{"formula": "SrCaTi2O6", "sg": "Imm2", "xc": "r²SCAN", "heat of formation [eV per atom]": -3.5}
{"formula": "Y2In3AlN6", "sg": "No. 8", "xc": "LDA", "remark": "doubtful: it includes the strain energy of another functional's geometry", "heat of formation [eV per atom]": -1.1}
{"formula": "Pb2ZrHfO6", "sg": "No. 123", "xc": "PBEsol", "heat of formation [eV per atom]": -2.6}
{"formula": "TiNb4C2N3", "sg": "No. 166", "xc": "PBE", "heat of formation [eV per atom]": -0.9}